Computed values

[DFT-PBE] Nb₂O₅ [Cmmm], uniaxially strained by -1% along [001]: hole effective mass mh* harmonically averaged over directions = 2.016 m_e
[WC] ZrGe₂N₄ [R3m], uniaxially strained by -1.5% along [0001] (remark: doubtful): hole effective mass mh* harmonically averaged over directions = 1.096 m_e